DFT results

1. alpha-CaF₂: HSE06 CBM effective mass 0.56 m_0
2. ZrHf₃Mg₃ (P6₃/m, No. 176), (0001) surface, d_slab = 4.9 Å: r2SCAN γ_surf 1.29 J/m²
3. SnIn₅Au₃ (Imm2, No. 44), (010) surface, d_slab = 13.9 Å: r2SCAN+SOC density of states within about 0.2 eV of the Fermi energy 0.387 states/eV per atom
4. Ga₁₁AlIn₄As₁₂Sb₄ (P3m1, No. 156): r2SCAN lattice parameter a 8.323 Å, cell parameter along the c axis 13.75 Å
5. Ru3Co2NiCu2 (C222), Pt substituting for Co (site 2 of 2), 1 in 8: PBEsol density of states within about 0.4 eV of the Fermi energy 1.318 states/eV per atom, spin polarization near the Fermi level -14.51 %, total magnetization of the cell 9.364 μ_B, maximum site-projected spin moment 1.059 μ_B
6. Al₂Au₄Mn (I4/mmm, No. 139), neutral point defect V_Mn, 28-atom supercell: HSE12s density of states within about 0.4 eV of the Fermi energy 0.312 states/eV per atom, spin polarization near the Fermi level 0.23 %, maximum site-projected spin moment 4.505 μ_B
7. KMgCsTe₂ (C2/m, No. 12): r2SCAN enthalpy of formation -1.19 eV per atom
8. ZnTi₂N (P6₃/mmc, No. 194), point defect Nb_Ti, 1 out of 16: r2SCAN lattice parameter a 3.008 Å, cell parameter along the c axis 13.34 Å, average nearest-neighbor distance at the 3-coordinate dopant site 2.150 Å, relative change in volume per atom 0.489 %
9. PtSnS₂Se₂, neutral point defect S_Se (next to 1 Pt and 2 Sn) in a sheet, 36-atom supercell: HSE06 vertical height h between the lowest and highest atoms 2.902 Å, average outward relaxation of the first-neighbor shell around the defect -0.006 Å, largest displacement magnitude among host-lattice atoms 0.037 Å
10. Nb₁₀Si₇ (P3̄1m, No. 162), point defect As_Si (6-fold site), 1 out of 14: LDA density of states within about 0.4 eV of the Fermi energy 0.518 states/eV per atom
11. ThNI (P4/nmm, No. 129), 2D sheet, 2-layer: TASK ionisation energy 6.19 eV
12. TaRh2Zn (I4/mmm), (100) surface, 8.1 Å film: BLYP (remark: doubtful: it includes the strain energy of another functional's geometry) γ_surf 1.54 J/m²
13. IrRbPoO₆ (P312, No. 149): LDA net magnetization 0.22 μB per atom
14. Sc2AsSe (R-3m): HSE06 density of states within about 0.2 eV of the Fermi energy 0.336 states/eV per atom, Fermi-surface average of vF 6.773 10⁵ m/s
15. RhRuNbSc (F4̄3m, No. 216), (110) surface, d_slab = 8.9 Å: SevenNet-0 (machine-learned potential) γ_surf 1.28 J/m²
16. GaRh₂Ta (P4/mmm, No. 123): r2SCAN+SOC density of states within about 0.4 eV of the Fermi energy 0.456 states/eV per atom
17. PtNiBa₂O₆ (P3m1, No. 156): r2SCAN (remark: doubtful) hole conductivity effective mass (directional harmonic mean) 2.436 m_0, frequency of the highest optical mode at Γ in the computed cell 633.0 cm^-1, E_mix (ref. BaNiO₃ and BaPtO₃, both P63mc) 3.715 meV per atom
18. Sn₂AlHf₅ (C2/c, No. 15), point defect Sc_Hf (15-fold site), 1 out of 20: r2SCAN lattice parameter a 12.34 Å, unit cell dimension b 11.04 Å, cell parameter along the c axis 5.530 Å, average nearest-neighbor distance at the 15-coordinate dopant site 3.284 Å, relative change in volume per atom 0.327 %
19. SnAg₅ (Cmmm, No. 65), (100) surface, d_slab = 8.4 Å: EV93 work function Φ 3.61 eV
20. Si₂GeSn (Pmm2, No. 25), point defect Sb_Sn (next to 2 Ge and 2 Sn), 1 out of 8: optPBE-vdW density of states within about 0.4 eV of the Fermi energy 0.201 states/eV per atom
21. SrMgSi (Pnma), (100) surface, 7.7 Å film: LDA ionisation energy 3.54 eV
22. MoSeTe (Imm2), sheet, 2 layers: r2SCAN+rVV10 EA 4.02 eV
23. rock-salt LuBi (Fm-3m), Si substituting for Bi, 25% Si: PBEsol+D3 density of states within about 0.4 eV of the Fermi energy 0.357 states/eV per atom
24. Ru₂Si (C2/m, No. 12): r2SCAN lattice parameter a 10.11 Å, unit cell dimension b 2.833 Å, cell parameter along the c axis 5.632 Å
25. Sn₂AuLi₂ (I4₁/amd, No. 141), (001) surface, d_slab = 4.9 Å: r2SCAN γ_surf 0.87 J/m²
26. Sn₂InMg₉ (P4/mmm, No. 123), neutral point defect Hᵢ, 24-atom supercell: HSE06 (remark: doubtful) density of states within about 0.4 eV of the Fermi energy 0.294 states/eV per atom
27. PtFe₃ (R3̄m, No. 166): PBEsol+DMFT maximum long-time d-shell magnetic moment in the paramagnetic phase 2.443 μ_B, maximum instantaneous local moment of a d shell 2.712 μ_B
28. Ga₃MnCa₃Ge₂ (P6̄2m, No. 189): PBEsol average volume per atom 19.7 Å³ per atom
29. CaSb₂S₄ (P1, No. 1), point defect Bi_Sb (site 3 of 4), 1 out of 8: WC theoretical widest band gap in the vicinity of the Fermi level 1.164 eV, theoretical electronic gap between occupied and empty levels 1.164 eV
30. Al₄Ag (I4/m, No. 87), point defect Pb_Al (site 1 of 2), 1 out of 32: rev-vdW-DF2 density of states within about 0.4 eV of the Fermi energy 0.381 states/eV per atom
31. Rh₂IrW (Amm2, No. 38): vdW-DF-cx density of states within about 0.4 eV of the Fermi energy 0.677 states/eV per atom
32. LiHAlPO5 (P-1), Sn substituting for P, 1 in 4: PBEsol substitutional energy 6.99 eV